First-principles data

We ran PBEsol on W₂Co₃Cu in R3̄m and found that its E_f is 0.09 eV per atom.

We ran SCAN on TaSn₃SSe₇ in P3m1 (remark: doubtful: it includes the strain energy of another functional's geometry) and found that its E_f is -0.45 eV per atom.

When Y₂Zn₂Cu in C2/m is calculated with HSE06, the E_f is -0.33 eV per atom.

We ran optB88-vdW on WMo₂CrC₄ in Cm (remark: doubtful: it includes the strain energy of another functional's geometry) and found that its E_f is -0.19 eV per atom.

When Cd₆SSeTe₄ in Cm is calculated with r2SCAN, the E_f is -0.53 eV per atom.

We ran optPBE-vdW on Sb₂Se₂Te in R3m and found that its E_f is -0.23 eV per atom.

When Sc₄CSb₂ in I4/mmm is calculated with HSE06, the E_f is -0.99 eV per atom.

When V₅CrMn₆ in Immm is calculated with SCAN+rVV10 (remark: doubtful: it includes the strain energy of another functional's geometry), the E_f is -0.15 eV per atom.

We ran r2SCAN on MoNi₄Cu in I422 and found that its E_f is 0.46 eV per atom.

We ran LDA on Y₃MnAl₃SiGe in P6̄ (spin-polarized, FM) (remark: doubtful: it includes the strain energy of another functional's geometry) and found that its E_f is -0.66 eV per atom.

We ran PBEsol on Zr3In2Ga in P4/mmm and found that its E_f is -0.46 eV per atom.

When CdBe₃Se₂Te₂ in R3m is calculated with MACE-MPA-0 (machine-learned potential), the E_f is -0.50 eV per atom.

We ran PBEsol on BiCN2F in Cmcm and found that its E_f is -0.53 eV per atom.

We ran HSE06 on CoPtNi₆ in P6̄m2 (remark: doubtful: the cell isn't fully relaxed) and found that its E_f is -0.10 eV per atom.

When V₂Cu₃Pd₃ in Fmmm is calculated with MACE-MPA-0 (machine-learned potential), the E_f is -0.02 eV per atom.

When Pb4SnSe2Te3 in R-3m is calculated with PET-OMat-S (machine-learned potential), the E_f is -0.44 eV per atom.

When As₅P₃ in P1 (ordered P1 structure with 75% unlike-atom pairs) is calculated with rVV10, the E_f is 0.05 eV per atom.

We ran HSE06 on Ti₃VCN in Amm2 (remark: doubtful: it includes the strain energy of another functional's geometry) and found that its E_f is -1.06 eV per atom.

We ran AM05 on RuPt₆Ag₃ in P3m1 (remark: doubtful: it includes the strain energy of another functional's geometry) and found that its E_f is 0.05 eV per atom.

We ran PET-MAD-S 1.6 (machine-learned potential) on HfTa3C2 in C2/m and found that its E_f is -0.73 eV per atom.

When Ti₂Al₃Ru₃ in R3̄m is calculated with AM05 (remark: doubtful: it includes the strain energy of another functional's geometry), the E_f is -0.38 eV per atom.

When Ti6Ga2O in Fm-3m is calculated with RPA@r²SCAN, the E_f is -0.92 eV per atom.

We ran r2SCAN on Cd₇O₃Te₄ in R3m and found that its E_f is -0.58 eV per atom.

When Sc₄CP₂ in I4/mmm is calculated with WC, the E_f is -1.07 eV per atom.